1. gallium nitride (GaN), lithium-scandium pair (Li_Ga–Sc_Ga), charge 0, spin 1, about Cs symmetry, nucleus: Ga with 4 N at 1.93 to 1.94 Å, 1.94 Å from the atom with the most spin, mean of 2 alike: r2SCAN on HSE06 geometries (remark: the isotropic part lacks core polarization; in a test radical the isotropic part was over 25% off the all-electron value) Fermi contact term for ⁶⁹Ga -51.9 MHz, axial hyperfine coupling constant b of ⁶⁹Ga (with A∥ = a + 2b) 0.86 MHz